Within TASK, PdNi4S8(001) [#216] (14.2 Å film) is found to have a density of states within about 0.2 eV of the Fermi level of 0.489 states/eV per atom.
Within r²SCAN+SOC, the (100) surface of SrAuZn2Sn [I4mm] (6.7 Å film) is found to have a density of states within about 0.2 eV of the Fermi level of 0.515 states/eV per atom.
Within DFT-r2SCAN, Co4CuSe8(001) [#216] (14.6 Å film) is found to have a density of states within about 0.2 eV of the Fermi level of 0.499 states/eV per atom.
Within optB88-vdW, a (110) film of YScAgCu (about 10 Å thick, with La for the outermost Y) is found to have a density of states within about 0.2 eV of the Fermi level of 0.967 states/eV per atom.
Within DFT-r2SCAN, the (100) surface of ScVSb [Pnma] (10.7 Å film) (remark: doubtful) is found to have a density of states within about 0.2 eV of the Fermi level of 0.724 states/eV per atom, a spin polarisation near the Fermi level of 25.42 % and a largest spin moment on one atom of 2.947 μB.
TaNbNi(100) [#70] (5.0 Å film) was studied in r²SCAN+SOC, where its density of states within about 0.2 eV of the Fermi level equals 1.179 states/eV per atom.
YScPt(10-10) [#189] (18.3 Å film) was studied in SCAN+rVV10, where its density of states within about 0.2 eV of the Fermi level equals 1.072 states/eV per atom.
Within DFT-r2SCAN, Cu4Al [I4/m] is found to have a density of states within about 0.2 eV of the Fermi level of 0.285 states/eV per atom.
Zr4AgZn(110) [#123] (9.2 Å film) was studied in r²SCAN+SOC, where its density of states within about 0.2 eV of the Fermi level equals 1.095 states/eV per atom.
Within DFT-r2SCAN, Ti3VCo4 [#123] is found to have a density of states within about 0.2 eV of the Fermi level of 0.529 states/eV per atom, a spin polarisation near the Fermi level of 64.75 % and a largest spin moment on one atom of 1.459 μB.
Within DFT-HSE06, Sc4RuPd3(110) [#123] (9.1 Å film) (remark: doubtful) is found to have a density of states within about 0.2 eV of the Fermi level of 0.419 states/eV per atom.
Within r²SCAN+D3(BJ), the (110) surface of Y4Ag3Zn [P4/mmm] (7.5 Å film) (remark: doubtful) is found to have a density of states within about 0.2 eV of the Fermi level of 0.869 states/eV per atom.
Within OFR2, Ag5SF4(110) [#87] (11.0 Å film) is found to have a density of states within about 0.2 eV of the Fermi level of 0.448 states/eV per atom.
Within r²SCAN+SOC, Au2Ag3In2 [C2/m] is found to have a density of states within about 0.2 eV of the Fermi level of 0.268 states/eV per atom.
Pt2PdB(100) [#63] (6.7 Å film) was studied in r²SCAN+SOC (remark: doubtful), where its density of states within about 0.2 eV of the Fermi level equals 0.409 states/eV per atom.
MgSc2Ir [#225] was studied in DFT-HSE06, where its density of states within about 0.2 eV of the Fermi level equals 0.662 states/eV per atom and its mean Fermi velocity equals 3.597 10⁵ m/s.